With r²SCAN ΔSCF on r²SCAN+rVV10 geometries, we obtain for a surface Mo atom (bonded to 10 Mo, and to C of the adsorbate; level with the adsorbate-free surface's top heavy atom; one of 3 alike) beside the adsorbed product of the step SiMe3* → SiMe2* + Me* (earlier: SiMe3(NMe2) dissociates at its bond to NMe2) on clean Mo(110) surface (surface coverage 0.89 nm⁻²) (remark: its lab check passed, but had no case like this; the product may have lower forms) a Mo 3d5/2 BE (vs. E_F, one-point calibration to experiment) of 227.76 eV, a Mo 3d5/2 binding energy shift relative to the substrate peak of -0.14 eV, an initial-state component of the Mo 3d5/2 binding energy shift with respect to the substrate line of 0.01 eV and a relaxation contribution to the Mo 3d5/2 chemical shift with respect to the substrate peak of -0.15 eV.